Calculated properties

InGa5N6 in No. 156
functional: DFT (LDA)
remark: doubtful: it includes the strain energy of another functional's geometry
formation energy: -0.6 eV per atom

VMo5 in No. 65
functional: PET-OMat-S (machine-learned potential)
formation energy: -0.1 eV per atom

SrSnP in No. 129
functional: PET-OMAD-S (machine-learned potential)
formation energy: -0.8 eV per atom

AgNi2In in No. 194
functional: DFT (LDA)
remark: doubtful: it includes the strain energy of another functional's geometry
formation energy: 0.1 eV per atom

K4CdP2 in R-3m
functional: DFT-PBEsol
formation energy: -0.3 eV per atom

Zr2Pt2GeSi in No. 160
functional: DFT (LDA)
remark: doubtful: it includes the strain energy of another functional's geometry
formation energy: -1.0 eV per atom

ZnO in P63/m
functional: GAM
formation energy: -1.2 eV per atom
measured: ZnO (wurtzite, P63mc): formation enthalpy -83.17 kcal/mol

Sc5Co4Pd in P4/mmm
functional: PET-OMat-S (machine-learned potential)
formation energy: -0.5 eV per atom

YHfB4 in No. 191, periodic 1/1 multilayer
functional: RPA@r²SCAN
formation energy: -0.9 eV per atom

ZrTiS4 in No. 2
functional: DFT-r2SCAN
formation energy: -1.6 eV per atom

Hf2NbSe6 in No. 148
functional: rVV10
formation energy: -1.1 eV per atom

Lu2InS in No. 166
functional: DFT-HSE06
formation energy: -1.3 eV per atom

TiMo3CN3 in No. 156
functional: rev-vdW-DF2
remark: doubtful: it includes the strain energy of another functional's geometry
formation energy: -0.8 eV per atom

HfTiZnCu in No. 99
functional: DFT (LDA)
formation energy: -0.1 eV per atom

Ga2Se5 in No. 12
functional: DFT (LDA)
formation energy: -0.4 eV per atom

InGaTe3 in No. 36
functional: PBEsol+D3(BJ)
formation energy: -0.2 eV per atom

PtTa2S3Se3 in P3m1
functional: DFT-r2SCAN
remark: doubtful: it includes the strain energy of another functional's geometry
formation energy: -0.8 eV per atom

BaCaW2O8 in I-4m2
functional: DFT-HSE06
formation energy: -2.6 eV per atom

MgTi2Ir in No. 225
functional: r²SCAN+SOC
formation energy: -0.4 eV per atom

Sb4O4SeS in No. 6
functional: SCAN+rVV10
formation energy: -0.9 eV per atom

YCo2SiP in No. 107
functional: rev-vdW-DF2
formation energy: -1.0 eV per atom

SrCdZn2In in Imm2
functional: AM05
formation energy: -0.2 eV per atom

ZrTiAl6 in No. 123
functional: DFT-HSE06
remark: doubtful: it includes the strain energy of another functional's geometry
formation energy: -0.5 eV per atom

TiSiC2 in R3m
functional: LAK
remark: doubtful: it includes the strain energy of another functional's geometry
formation energy: -0.2 eV per atom